Calculated properties

Q: What does r²SCAN give for a neutral Ge vacancy (site 4 of 4) in SnGe4 (space group C2/m) (30-atom cell, Sn-rich)?
A: The E_form is 2.73 eV.